orthorhombic LuAlO3 in Pnma by r²SCAN -> theoretical Kane energy at the minimum direct band gap 2.43 eV
Sr2SbCl in I41/amd by r²SCAN -> theoretical Kane energy at the minimum direct band gap 1.21 eV
Ba3SiO5 in I4/mcm by r²SCAN -> theoretical Kane energy at the minimum direct band gap 0.00 eV
rhombohedral In3PTe3 in R3m by r2SCAN+rVV10 -> theoretical Kane energy at the minimum direct band gap 8.88 eV, theoretical offset of the absorption edge above E_g 0.04 eV
Cu2GaAlTe4 in I-4, gap: HSE06, wavelength: 1550, thickness: 500 by r²SCAN -> theoretical Kane energy at the minimum direct band gap 2.48 eV
MgSnP2 in I-42d, gap: HSE06, wavelength: 589, thickness: 500 by r²SCAN -> theoretical Kane energy at the minimum direct band gap 3.70 eV
monoclinic SiPN3 in P2_1, gap: HSE06, wavelength: 589, thickness: 500 by r²SCAN -> theoretical Kane energy at the minimum direct band gap 0.60 eV
GaAl4Sb5 in Imm2 by r²SCAN -> theoretical Kane energy at the minimum direct band gap 10.71 eV
P2O5 in Fdd2 by r²SCAN -> theoretical Kane energy at the minimum direct band gap 0.01 eV
Ca3Ga2Ge3O12 garnet by r²SCAN -> theoretical Kane energy at the minimum direct band gap 0.00 eV
tetragonal Ag2HgSiTe4 in I-4 by r2SCAN+rVV10 -> theoretical Kane energy at the minimum direct band gap 9.25 eV
cubic MnGeF6 in Fm-3m, gap: HSE06, wavelength: 193, thickness: 500 by r2SCAN+U -> theoretical Kane energy at the minimum direct band gap 0.00 eV